Computed values

According to r2SCAN, YPd6Ge4 in P-6m2, hexagonal has an ε2 at 3 eV excluding the intraband (Drude) term of 11 and an ε2 at 5 eV excluding the intraband (Drude) term of 7.8.
At the r²SCAN+rVV10 level, Cs2Sn2Sb2Te in C2/m, monoclinic shows an EF-referenced center of mass of the occupied Sb 5s partial DOS of -9.06 eV, an electron occupation of the 5p subshell per antimony atom of 3.7, an EF-referenced center of mass of the occupied Sb 5p partial DOS of -2.34 eV, an electron occupation of the 5s subshell per tellurium atom of 1.8, an EF-referenced center of mass of the occupied Te 5s partial DOS of -10.93 eV and an electron occupation of the 5p subshell per tellurium atom of 4.7.
According to r2SCAN, Sc3Ag2Ga4 in C2/m has a L* (CIELAB colour) of 76, a CIELAB red-green coordinate a* of 0.00, a CIE 1976 b* coordinate of 3 and a chroma in the CIE L*a*b* colour space of 3.
According to r²SCAN+U, SrLaMnO4 in Cmcm, orthorhombic has a Fermi-level density of states of 0.14 per eV per atom.
At the r²SCAN+rVV10 shifted to the HSE06 gap level, CsK3ZnSb2 in P6_3/mmc, hexagonal shows a long-wavelength index of refraction of 2.45, a high-frequency relative permittivity of 5.98, a refractive index n (λ = 589 nm) of 3.06, a long-wavelength birefringence of 0.576, a refractive-index anisotropy at 589 nm of 1.175 and an E_onset (direct absorption, α = 1/μm) of 1.85 eV.
At the r²SCAN+rVV10 level, Bi8Se9 in R-3m, rhombohedral shows a Bi 6s partial density of states at the Fermi level per eV per Bi atom of 0.001, a Bi 6p partial density of states at the Fermi level per eV per Bi atom of 0.075 and a Se 4p partial density of states at the Fermi level per eV per Se atom of 0.007.
According to r²SCAN+rVV10, PaHSBr in R3m, rhombohedral has an average volume per atom of 21.7 Å³ per atom.
According to r²SCAN+rVV10, PtTe2 (platinum ditelluride) in Pnma, orthorhombic has an ε2 at 3 eV excluding the intraband (Drude) term of 14 and an ε2 at 5 eV excluding the intraband (Drude) term of 6.9.
At the r2SCAN level, Sr2Sn in Pnma shows a modulus of elasticity in shear of 16.1 GPa, a Young's modulus E of 40.3 GPa, a transverse contraction ratio of 0.25, a crystallographic density Dx of 4.25 g/cc, a modulus of hydrostatic compression of 26.1 GPa and a universal elastic anisotropy (AU) of 0.36. Measurements on it find a density of 4.29 g/cm³ (NiSiTi type, X-ray diffraction).
At the r²SCAN+rVV10 level, Cs2Rb3LiI6 in C2/m shows a calculated direct gap Eg,dir with spin-orbit coupling included of 3.91 eV.
At the r2SCAN level, Ni6Zn5Ga in P2/m, monoclinic shows an elastic stiffness constant C46 of 21.2 GPa.
According to r2SCAN, Mo2Rh4Pt3 in C2/m has a Fermi-level density of states of 1.01 per eV per atom.